formula; symmetry; functional; K/μ; longitudinal elastic wave velocity (vl) [km/s]; transverse speed of sound [km/s]; average elastic wave velocity vm [km/s]; Debye temperature θD [K]; minimum lattice thermal conductivity κ_min [W/(m·K)]
monoclinic Rb(H2SO4)(HSO4); P21/c, No. 14; r²SCAN; 2.05; 3.20; 1.74; 1.94; 247; 0.68